Calculated properties

Formula; Space group; expt.; Functional; Remark; Highest-frequency Γ mode without LO–TO splitting [cm-1]
MoO3; P21; MoO3 (α, orthorhombic, Pnma): highest zone-centre phonon = 995 cm⁻¹ (powder, Raman-active modes only, Raman scattering); HSE06+D3; without LO-TO splitting; 1048
Zr2WO6F2; Cmm2; -; r²SCAN+rVV10; without LO-TO splitting; 893
NaPF6; R-3; -; r²SCAN+rVV10; without LO-TO splitting; 909
K3GaO3; C2/m; -; r²SCAN; without LO-TO splitting; 649
LiZnVO4; Cmcm; -; r²SCAN; without LO-TO splitting; 894
NaSnF3; P63mc; -; r²SCAN; without LO-TO splitting; 484
CdCl2; R-3m; -; r²SCAN+rVV10; without LO-TO splitting; 233
BaHf(BO3)2; R-3; -; r²SCAN; without LO-TO splitting; 1263